Calculated properties

Calculations on DyO6RuSr2 (C2/m, no. 12) with r²SCAN+rVV10 yield an interband spacing to the next-higher band at the electron band edge of 0.56 eV, a smallest energy separation to the next band among states near the valence band maximum of 0.16 eV, an effective hole mass m_h* along the direction of smallest mass of 2.49 m_0, a maximum eigenvalue of the hole effective-mass tensor of 5.73 m_0, a splitting between the spin-up and spin-down valence band maxima of 0.00 eV and a splitting between the top two valence bands at the VBM of 0.29 eV.
With r2SCAN, we obtain for B2BaO6Sn (R-3, no. 148) an interband spacing to the next-higher band at the electron band edge of 2.38 eV, a smallest energy separation to the next band among states near the valence band maximum of 0.10 eV, an effective hole mass m_h* along the direction of smallest mass of 4.57 m_0, a maximum eigenvalue of the hole effective-mass tensor of 9.33 m_0, a splitting between the spin-up and spin-down valence band maxima of 0.00 eV and a splitting between the top two valence bands at the VBM of 0.31 eV.
With r²SCAN+rVV10, we obtain for CoAs2 (P21/c) an interband spacing to the next-higher band at the electron band edge of 1.06 eV, a smallest energy separation to the next band among states near the valence band maximum of 0.45 eV, an effective hole mass m_h* along the direction of smallest mass of 0.36 m_0, a maximum eigenvalue of the hole effective-mass tensor of 1.04 m_0, a splitting between the spin-up and spin-down valence band maxima of 0.00 eV and a splitting between the top two valence bands at the VBM of 0.92 eV.
With r²SCAN+rVV10, we obtain for AlFO4S (P-1, no. 2) an interband spacing to the next-higher band at the electron band edge of 1.92 eV, a smallest energy separation to the next band among states near the valence band maximum of 0.05 eV, an effective hole mass m_h* along the direction of smallest mass of 2.17 m_0, a maximum eigenvalue of the hole effective-mass tensor of 49.54 m_0, a splitting between the spin-up and spin-down valence band maxima of 0.00 eV and a splitting between the top two valence bands at the VBM of 0.18 eV.
Calculations on melilite-type Ba2CdGe2O7 with r²SCAN+rVV10 yield an interband spacing to the next-higher band at the electron band edge of 2.30 eV, a smallest energy separation to the next band among states near the valence band maximum of 0.00 eV, an effective hole mass m_h* along the direction of smallest mass of 2.79 m_0, a maximum eigenvalue of the hole effective-mass tensor of 5.85 m_0, a splitting between the spin-up and spin-down valence band maxima of 0.00 eV and a splitting between the top two valence bands at the VBM of 0.20 eV.
Calculations on La2MgSnO6 (P21/c) with r²SCAN+rVV10 yield an interband spacing to the next-higher band at the electron band edge of 0.56 eV, a smallest energy separation to the next band among states near the valence band maximum of 0.09 eV, an effective hole mass m_h* along the direction of smallest mass of 1.48 m_0, a maximum eigenvalue of the hole effective-mass tensor of 2.64 m_0, a splitting between the spin-up and spin-down valence band maxima of 0.00 eV and a splitting between the top two valence bands at the VBM of 0.23 eV.
Calculations on PbGeO3 (R-3) with r2SCAN yield an interband spacing to the next-higher band at the electron band edge of 1.08 eV, a smallest energy separation to the next band among states near the valence band maximum of 0.17 eV, an effective hole mass m_h* along the direction of smallest mass of 1.60 m_0, a maximum eigenvalue of the hole effective-mass tensor of 4.33 m_0, a splitting between the spin-up and spin-down valence band maxima of 0.00 eV and a splitting between the top two valence bands at the VBM of 0.42 eV.
With r2SCAN, we obtain for O2RbSc (P63/mmc, no. 194) an interband spacing to the next-higher band at the electron band edge of 0.74 eV, a smallest energy separation to the next band among states near the valence band maximum of 0.00 eV, an effective hole mass m_h* along the direction of smallest mass of 3.13 m_0, a maximum eigenvalue of the hole effective-mass tensor of 3.17 m_0, a splitting between the spin-up and spin-down valence band maxima of 0.00 eV and a splitting between the top two valence bands at the VBM of 0.01 eV.
Calculations on GeIn2N4Zn (I-42m, no. 121) with r2SCAN yield an interband spacing to the next-higher band at the electron band edge of 3.00 eV, a smallest energy separation to the next band among states near the valence band maximum of 0.00 eV, an effective hole mass m_h* along the direction of smallest mass of 0.94 m_0, a maximum eigenvalue of the hole effective-mass tensor of 1.07 m_0, a splitting between the spin-up and spin-down valence band maxima of 0.00 eV and a splitting between the top two valence bands at the VBM of 0.00 eV.
With r²SCAN+rVV10, we obtain for cubic HfO8W2 an interband spacing to the next-higher band at the electron band edge of 0.01 eV, a smallest energy separation to the next band among states near the valence band maximum of 0.00 eV, an effective hole mass m_h* along the direction of smallest mass of 6.95 m_0, a maximum eigenvalue of the hole effective-mass tensor of 6.95 m_0, a splitting between the spin-up and spin-down valence band maxima of 0.00 eV and a splitting between the top two valence bands at the VBM of 0.00 eV.
Calculations on zinc blende BeTe with r²SCAN+rVV10 yield an interband spacing to the next-higher band at the electron band edge of 0.67 eV, a smallest energy separation to the next band among states near the valence band maximum of 0.00 eV, an effective hole mass m_h* along the direction of smallest mass of 0.41 m_0, a maximum eigenvalue of the hole effective-mass tensor of 0.41 m_0, a splitting between the spin-up and spin-down valence band maxima of 0.00 eV and a splitting between the top two valence bands at the VBM of 0.00 eV.
With r2SCAN, we obtain for monoclinic NaS2Sb (C2/c, no. 15) an interband spacing to the next-higher band at the electron band edge of 0.10 eV, a smallest energy separation to the next band among states near the valence band maximum of 0.77 eV, an effective hole mass m_h* along the direction of smallest mass of 0.28 m_0, a maximum eigenvalue of the hole effective-mass tensor of 0.88 m_0, a splitting between the spin-up and spin-down valence band maxima of 0.00 eV and a splitting between the top two valence bands at the VBM of 0.85 eV.
Calculations on F6ScTl (R-3, no. 148) with r²SCAN+rVV10 yield an interband spacing to the next-higher band at the electron band edge of 3.14 eV, a smallest energy separation to the next band among states near the valence band maximum of 0.00 eV, an effective hole mass m_h* along the direction of smallest mass of 7.44 m_0, a maximum eigenvalue of the hole effective-mass tensor of 12.68 m_0, a splitting between the spin-up and spin-down valence band maxima of 0.00 eV and a splitting between the top two valence bands at the VBM of 0.20 eV.
With r²SCAN+rVV10, we obtain for Sc4O4Se3 (Amm2) an interband spacing to the next-higher band at the electron band edge of 1.06 eV, a smallest energy separation to the next band among states near the valence band maximum of 0.46 eV, an effective hole mass m_h* along the direction of smallest mass of 0.27 m_0, a maximum eigenvalue of the hole effective-mass tensor of 1.65 m_0, a splitting between the spin-up and spin-down valence band maxima of 0.00 eV and a splitting between the top two valence bands at the VBM of 0.57 eV.
With r²SCAN+rVV10, we obtain for chalcopyrite As2BeSn an interband spacing to the next-higher band at the electron band edge of 0.59 eV, a smallest energy separation to the next band among states near the valence band maximum of 0.00 eV, an effective hole mass m_h* along the direction of smallest mass of 0.30 m_0, a maximum eigenvalue of the hole effective-mass tensor of 0.36 m_0, a splitting between the spin-up and spin-down valence band maxima of 0.00 eV and a splitting between the top two valence bands at the VBM of 0.00 eV.
With r²SCAN+rVV10, we obtain for LiI (P63mc) an interband spacing to the next-higher band at the electron band edge of 1.17 eV, a smallest energy separation to the next band among states near the valence band maximum of 0.00 eV, an effective hole mass m_h* along the direction of smallest mass of 1.46 m_0, a maximum eigenvalue of the hole effective-mass tensor of 2.31 m_0, a splitting between the spin-up and spin-down valence band maxima of 0.00 eV and a splitting between the top two valence bands at the VBM of 0.02 eV.
Calculations on Be2Se3Zn (Fdd2, no. 43) with r²SCAN+rVV10 yield an interband spacing to the next-higher band at the electron band edge of 0.55 eV, a smallest energy separation to the next band among states near the valence band maximum of 0.00 eV, an effective hole mass m_h* along the direction of smallest mass of 0.44 m_0, a maximum eigenvalue of the hole effective-mass tensor of 1.13 m_0, a splitting between the spin-up and spin-down valence band maxima of 0.00 eV and a splitting between the top two valence bands at the VBM of 0.02 eV.
With r²SCAN+rVV10, we obtain for ZnHfN2 (P3m1) an interband spacing to the next-higher band at the electron band edge of 2.12 eV, a smallest energy separation to the next band among states near the valence band maximum of 0.00 eV, an effective hole mass m_h* along the direction of smallest mass of 0.44 m_0, a maximum eigenvalue of the hole effective-mass tensor of 1.59 m_0, a splitting between the spin-up and spin-down valence band maxima of 0.00 eV and a splitting between the top two valence bands at the VBM of 0.00 eV.
Calculations on AsP3Si2Zn2 (C2, no. 5) with r²SCAN+rVV10 yield an interband spacing to the next-higher band at the electron band edge of 0.64 eV, a smallest energy separation to the next band among states near the valence band maximum of 0.07 eV, an effective hole mass m_h* along the direction of smallest mass of 0.24 m_0, a maximum eigenvalue of the hole effective-mass tensor of 0.86 m_0, a splitting between the spin-up and spin-down valence band maxima of 0.00 eV and a splitting between the top two valence bands at the VBM of 0.13 eV.
Calculations on Zn3BeO4 (I-42m) with r²SCAN+rVV10 yield an interband spacing to the next-higher band at the electron band edge of 3.98 eV, a smallest energy separation to the next band among states near the valence band maximum of 0.00 eV, an effective hole mass m_h* along the direction of smallest mass of 1.60 m_0, a maximum eigenvalue of the hole effective-mass tensor of 1.72 m_0, a splitting between the spin-up and spin-down valence band maxima of 0.00 eV and a splitting between the top two valence bands at the VBM of 0.00 eV.
With r²SCAN+rVV10, we obtain for olivine-type Cd2GeO4 (Pnma, no. 62) an interband spacing to the next-higher band at the electron band edge of 2.16 eV, a smallest energy separation to the next band among states near the valence band maximum of 0.00 eV, an effective hole mass m_h* along the direction of smallest mass of 1.10 m_0, a maximum eigenvalue of the hole effective-mass tensor of 6.63 m_0, a splitting between the spin-up and spin-down valence band maxima of 0.00 eV and a splitting between the top two valence bands at the VBM of 0.06 eV.
Experiment gives GaN (P63mc) a hole mass of 0.6 m_e (density-of-states). With r²SCAN+rVV10, we obtain for wurtzite GaN an interband spacing to the next-higher band at the electron band edge of 2.50 eV, a smallest energy separation to the next band among states near the valence band maximum of 0.00 eV, an effective hole mass m_h* along the direction of smallest mass of 1.41 m_0, a maximum eigenvalue of the hole effective-mass tensor of 1.72 m_0, a splitting between the spin-up and spin-down valence band maxima of 0.00 eV and a splitting between the top two valence bands at the VBM of 0.00 eV.
With r²SCAN+rVV10, we obtain for ZrSiO4 (I41/amd) an interband spacing to the next-higher band at the electron band edge of 0.12 eV, a smallest energy separation to the next band among states near the valence band maximum of 0.15 eV, an effective hole mass m_h* along the direction of smallest mass of 1.82 m_0, a maximum eigenvalue of the hole effective-mass tensor of 6.00 m_0, a splitting between the spin-up and spin-down valence band maxima of 0.00 eV and a splitting between the top two valence bands at the VBM of 0.55 eV.
Calculations on clinopyroxene GeMgO3 with r2SCAN yield an interband spacing to the next-higher band at the electron band edge of 2.24 eV, a smallest energy separation to the next band among states near the valence band maximum of 0.42 eV, an effective hole mass m_h* along the direction of smallest mass of 0.95 m_0, a maximum eigenvalue of the hole effective-mass tensor of 7.74 m_0, a splitting between the spin-up and spin-down valence band maxima of 0.00 eV and a splitting between the top two valence bands at the VBM of 0.58 eV.
With r2SCAN, we obtain for ilmenite O3SnZn an interband spacing to the next-higher band at the electron band edge of 4.03 eV, a smallest energy separation to the next band among states near the valence band maximum of 0.00 eV, an effective hole mass m_h* along the direction of smallest mass of 2.26 m_0, a maximum eigenvalue of the hole effective-mass tensor of 4.65 m_0, a splitting between the spin-up and spin-down valence band maxima of 0.00 eV and a splitting between the top two valence bands at the VBM of 0.35 eV.
Calculations on tetragonal MoO4Sr with r²SCAN+rVV10 yield an interband spacing to the next-higher band at the electron band edge of 0.30 eV, a smallest energy separation to the next band among states near the valence band maximum of 0.00 eV, an effective hole mass m_h* along the direction of smallest mass of 2.50 m_0, a maximum eigenvalue of the hole effective-mass tensor of 13.25 m_0, a splitting between the spin-up and spin-down valence band maxima of 0.00 eV and a splitting between the top two valence bands at the VBM of 0.00 eV.
With r²SCAN+rVV10, we obtain for As4Si3 (P-43m, no. 215) an interband spacing to the next-higher band at the electron band edge of 0.00 eV, a smallest energy separation to the next band among states near the valence band maximum of 0.04 eV, an effective hole mass m_h* along the direction of smallest mass of 0.36 m_0, a maximum eigenvalue of the hole effective-mass tensor of 0.36 m_0, a splitting between the spin-up and spin-down valence band maxima of 0.00 eV and a splitting between the top two valence bands at the VBM of 0.79 eV.
With r²SCAN+rVV10, we obtain for Mg2S3Zn (Cc, no. 9) an interband spacing to the next-higher band at the electron band edge of 1.18 eV, a smallest energy separation to the next band among states near the valence band maximum of 0.00 eV, an effective hole mass m_h* along the direction of smallest mass of 0.99 m_0, a maximum eigenvalue of the hole effective-mass tensor of 1.57 m_0, a splitting between the spin-up and spin-down valence band maxima of 0.00 eV and a splitting between the top two valence bands at the VBM of 0.01 eV.
Calculations on KS4SiY (P21, no. 4) with r2SCAN yield an interband spacing to the next-higher band at the electron band edge of 0.50 eV, a smallest energy separation to the next band among states near the valence band maximum of 0.01 eV, an effective hole mass m_h* along the direction of smallest mass of 1.01 m_0, a maximum eigenvalue of the hole effective-mass tensor of 9.20 m_0, a splitting between the spin-up and spin-down valence band maxima of 0.00 eV and a splitting between the top two valence bands at the VBM of 0.19 eV.
Calculations on NO6Ta3 (Cm, no. 8) with r²SCAN+rVV10 yield an interband spacing to the next-higher band at the electron band edge of 0.47 eV, a smallest energy separation to the next band among states near the valence band maximum of 0.13 eV, an effective hole mass m_h* along the direction of smallest mass of 1.56 m_0, a maximum eigenvalue of the hole effective-mass tensor of 18.74 m_0, a splitting between the spin-up and spin-down valence band maxima of 0.00 eV and a splitting between the top two valence bands at the VBM of 0.34 eV.
Calculations on Bi3SbO7 (P-1) with r2SCAN yield an interband spacing to the next-higher band at the electron band edge of 0.71 eV, a smallest energy separation to the next band among states near the valence band maximum of 0.08 eV, an effective hole mass m_h* along the direction of smallest mass of 2.55 m_0, a maximum eigenvalue of the hole effective-mass tensor of 5.19 m_0, a splitting between the spin-up and spin-down valence band maxima of 0.00 eV and a splitting between the top two valence bands at the VBM of 0.30 eV.
Calculations on AgTbTe2 (P-421m, no. 113) with r2SCAN yield an interband spacing to the next-higher band at the electron band edge of 0.43 eV, a smallest energy separation to the next band among states near the valence band maximum of 0.07 eV, an effective hole mass m_h* along the direction of smallest mass of 0.35 m_0, a maximum eigenvalue of the hole effective-mass tensor of 0.53 m_0, a splitting between the spin-up and spin-down valence band maxima of 0.00 eV and a splitting between the top two valence bands at the VBM of 0.10 eV.